O₃/Ge(100)-p(2×2), clean surface with buckled dimers (coverage 0.78 per nm², intact) was studied in r²SCAN+rVV10 (remark: at best metastable, as a reacted form is lower in r2SCAN+rVV10), where its shortest O-Ge bond length between adsorbate and surface equals 1.85 Å and its largest adsorption-induced change in O-O bond length equals 0.194 Å.
Cl substituting for Al at the coincidence interface of Al3Sc(111) with two sheets of graphene (one solute atom per 0.87 nm², matched at 3:16 surface cells, rotated by 30°, graphene strained by 1.8% and 1.8%) was studied in r²SCAN+rVV10 (remark: not checked against measurements; an idealized interface, with no sites tried inside the graphene), where its substitutional-solute segregation energy to the Al₃Sc fracture surface from bulk Al₃Sc (negative for favorable segregation) equals -3.24 eV.